Task: estimate the r2SCAN+rVV10 shifted to the HSE06 gap result for PuPbRb₂Br₈ (No. 10).
Answer: n (λ = 589 nm, E at 34° to a) 1.74, refractive index at 589 nm for light polarized along b 1.76 and RI at 589 nm (33° from the c axis) 2.14

Q: What does r2SCAN+rVV10 give for WSn₂O₅ (No. 14)?
A: The electron density-of-states effective mass is 2.8 m_e, the effective DOS N_c (T = 300 K) is 1.2e+20 cm^-3, the energy difference between the first and second conduction bands is 0.00 eV, the hole eff. mass is 3.1 m_e, the m*_DOS,h is 4.8 m_e and the N_v at 300 K is 2.6e+20 cm^-3.

Q: What does r2SCAN+rVV10 shifted to the HSE06 gap give for BiAgNaRb (No. 11)?
A: The n (λ = 589 nm, E at 19° to a) is 3.50, the refractive index at 589 nm for light polarized along b is 4.09 and the RI at 589 nm (35° from the c axis) is 5.13.

Task: estimate the DFT (r2SCAN) result for EuIr2Si2 (I4/mmm).
Answer: density of states at the Fermi energy including spin-orbit interaction 0.59 per eV per atom

Q: What does DFT (r2SCAN) give for RhRuZrSc (No. 216)?
A: The optical dielectric constant (real part, 633 nm) is 0.15 and the imaginary permittivity ε″ at 633 nm is 16.

Task: estimate the DFT (r2SCAN) result for perovskite GaLuO₃ (No. 62).
Answer: magnitude of C_Q(Ga) 7.06 MHz and frequency of the uppermost Ga NQR line 3.91 MHz

Task: estimate the hybrid DFT (HSE06) result for KTi4Cl11 (P1).
Answer: calculated lowest direct bandgap 0.90 eV

Q: What does hybrid DFT (HSE06) give for Sr4SiAs4 (P42/nmc)?
A: The calculated lowest direct bandgap is 0.98 eV and the calculated band gap in the presence of spin-orbit coupling is 0.93 eV.